## aqueous oxidation of the Si-H bond of SiH(NH2)2-H (a cluster model of H-rich nitride or polysilazane) by H2O2, stepwise oxidative pathway, 1 M etchant, 3 added explicit waters
ωB97M-V/SMD//B3LYP-D4 results
remark: this method missed its lab check; probably too high, as this functional overestimates saddles with a long O-O bond
electronic energy of the fifth transition state relative to the separated reactants (H-O forms, Si-H breaks and O-O breaks): -45.6 kJ/mol

## Ge-N bond-breaking reaction in wet etching of an oxidized germanium nitride surface (modeled as the cluster GeF3-NHGe(OH)3) by aqueous HCl, 3 additional explicit water molecules, 1 M preassociated etchant, associative pathway
ωB97M-V/SMD//B3LYP-D4 results
remark: this method missed its lab check; no saddle was found, so a constrained structure stands in for it
TS5 electronic energy for the Ge–N scission step referenced to the reactants at infinite separation: -91.4 kJ mol⁻¹